{"compound": "Cs2AlBr5", "space_group": "P4/mmm", "method": "DFT (PBEsol)", "average ε∞": 3.045, "orientationally averaged refractive index in the long-wavelength limit": 1.745, "signed birefringence (nε − nω)": 0.083}
{"compound": "K2ThCu2S4", "space_group": "C2/m", "method": "r²SCAN+D3(BJ)", "remark": "doubtful", "average ε∞": 5.331, "orientationally averaged refractive index in the long-wavelength limit": 2.309}
{"compound": "BiSbTi4O11", "space_group": "Cm", "method": "DFT (PBEsol)", "average ε∞": 6.842, "orientationally averaged refractive index in the long-wavelength limit": 2.616}
{"compound": "Mg2Si2PSbAs2", "space_group": "C2", "system": "-1.5% biaxial strain in the (001) plane", "method": "r2SCAN meta-GGA", "remark": "doubtful", "average ε∞": 9.253, "orientationally averaged refractive index in the long-wavelength limit": 3.042}